Simulation summary

We ran PBEsol on Ga2Al5P7 (gallium aluminum phosphide) (space group R3m, No. 160) and found that its computed min. direct gap is 1.930 eV. When intermetallic MgPt5 (space group Cmmm, No. 65) (-0.75% uniaxial strain along [100]) is calculated with r²SCAN+SOC, the DOS within ~0.2 eV of E_F is 0.771 states/eV per atom. We ran r2SCAN on FeB-type HfSi (space group Pnma, No. 62) (remark: without LO-TO splitting) and found that its maximum zone-center phonon frequency (no LO-TO splitting) is 409 cm^-1. We ran HSE03 on Al2At3 (space group I41/amd, No. 141) (on the lattice of Tl2At3) and found that its computed band gap is 0.00 eV. We ran r2SCAN on AlAs2Ga3SeSn (space group Cm, No. 8) and found that its volume is 24.8 Å^3/atom. We ran MACE-MPA-0 (machine-learned potential) on CaCdSe2 (space group P4/mmm) and found that its bulk modulus B_0 is 50 GPa. We ran HISS+SOC on NbO10P2Sb (space group P4mm, No. 99) (+1.6% biaxial strain in the (001) plane, other dimensions held) and found that its computed band gap is 3.91 eV. We ran rVV10 on intermetallic NbV2Au3 (space group P4/mmm, No. 123) and found that its DOS within ~0.2 eV of E_F is 1.226 states/eV per atom.